First-principles data

Within r²SCAN+U+rVV10, Cu3(SeO3)2I2 (No. 12) is found to have a closest Se–O contact distance of 1.67 Å, a closest Cu–O contact distance of 1.92 Å and a closest Cu–I contact distance of 2.57 Å.

In2SnSe3 (P21/m) was studied in r²SCAN+rVV10, where its bulk-to-shear modulus ratio equals 2.15, its P-wave velocity VP equals 2.73 km s⁻¹, its shear sound velocity equals 1.46 km s⁻¹, its Debye velocity equals 1.63 km s⁻¹, its characteristic Debye temperature Θ equals 159 K and its minimum phonon thermal conductivity equals 0.34 W/m-K.

Within r²SCAN+rVV10, Ge3TeSe2 (No. 36) is found to have an in-plane electron effective mass of 0.53 m₀, a me* (DOS) of 0.57 m₀, a conduction-band effective DOS at 300 K of 1.1e+19 per cm³, a CB1–CB2 separation of 0.33 eV, a mh of 0.62 m₀ and a mh* (∥ layers) of 0.70 m₀.

Ca2Mg3Ni2 intermetallic (No. 12) was studied in DFT (r2SCAN), where its V/N equals 21.4 Å³/atom.

ZrFeC (zirconium iron carbide) (No. 189) was studied in DFT (r2SCAN), where its formation energy from the elements equals -0.24 eV/atom.

Ba3In2WO9 (barium indium tungsten oxide) (No. 164) was studied in DFT (r2SCAN), where its stiffness coefficient c11 equals 243 GPa, its stiffness coefficient c12 equals 92.0 GPa, its stiffness coefficient c13 equals 89.1 GPa, its stiffness coefficient c33 equals 256 GPa, its stiffness coefficient c44 equals 74.5 GPa and its stiffness coefficient c14 equals 2.7 GPa.

TbNi4P2 (terbium nickel phosphide) (No. 136) was studied in DFT (r2SCAN), where its L* (CIELAB colour) equals 75, its CIELAB a* (+ red, − green) equals 3, its yellowness (b*) equals 8 and its chroma in the CIE L*a*b* colour space equals 9.

Within r²SCAN+rVV10, Ag2Te3 (silver telluride) (No. 71) is found to have a total DOS at the Fermi energy calculated with SOC of 0.26 per eV per atom.

BaAu2GaSn intermetallic (No. 129) was studied in DFT (r2SCAN), where its magnitude of e²qQ/h at the Ga site equals 3.46 MHz, its highest ν_NQR(Ga) equals 1.73 MHz, its Vzz at the Sn nucleus equals 6.28 ×10²¹ V/m² and its Sn quadrupolar asymmetry parameter ηQ equals 0.00.

Within DFT (r2SCAN), Y2AuGa7 intermetallic (No. 99) is found to have an imaginary part of the interband dielectric function at 0.5 eV of 127, an imaginary part of the interband dielectric function at 0.75 eV of 68, an imaginary part of the interband dielectric function at 1 eV of 54, an imaginary part of the interband dielectric function at 1.25 eV of 49, an imaginary part of the interband dielectric function at 1.5 eV of 39 and an imaginary part of the interband dielectric function at 2 eV of 30.

Ag3InCl8 (silver indium chloride) (No. 12) was studied in r²SCAN+rVV10, where its average Bader volume per Ag atom equals 17.6 Å³, its average Bader volume per In atom equals 13.6 Å³ and its average Bader volume per Cl atom equals 27.7 Å³.

La6Ag3N2 (lanthanum silver nitride) (No. 139) was studied in DFT (r2SCAN), where its width of the photon-energy range with hyperbolic dispersion equals 0.00 eV and its mean ε2 over 800–2500 nm (interband only, no Drude term) equals 33.